First-principles data

Calculations on Cd substituting for Ag (next to 6 Ag and 6 Pd) in Pd4Ag5 (space group I4/mmm) (1 in 15) with N12 (remark: doubtful: it includes the strain energy of another functional's geometry) yield a substitution energy of -0.78 eV.
With PBEsol, we obtain for Br substituting for Te in HfTe4 (space group C2/c) (1 in 24) a density of states within about 0.4 eV of the Fermi level of 0.285 states/eV per atom.
Calculations on the (001) face of SrIrIn2 (space group #63) (4.0 Å thick film) with r²SCAN+SOC yield a density of states within about 0.2 eV of the Fermi level of 0.756 states/eV per atom.
With PBEsol, we obtain for a molybdenum dopant on a zirconium site in Zr2VFe3 (space group #166) (1/8 substitution) a density of states within about 0.4 eV of the Fermi level of 1.105 states/eV per atom, a spin polarisation near the Fermi level of -16.61 %, a net spin moment of the cell of 7.295 μB and a largest spin moment on one atom of 0.971 μB.
Calculations on a 2D sheet of SbSeCl (space group #11) (1-layer-thick film) with HSE12s yield a calculated band gap of 1.78 eV.
Calculations on YFBr2 (space group Immm) with rVV10 yield a volume of 28.4 Å³/atom.
With r²SCAN+SOC, we obtain for a lanthanum dopant on a scandium site in ScIrAu2 (space group #123) (1/8 substitution) a density of states within about 0.4 eV of the Fermi level of 0.187 states/eV per atom.
With HSE06, we obtain for a neutral Se vacancy (next to 3 In and 3 Sb) in a sheet of InSbSe3 (20-atom cell, from the pure elements) (remark: doubtful: it includes the strain energy of another functional's geometry) a defect formation energy of 1.82 eV.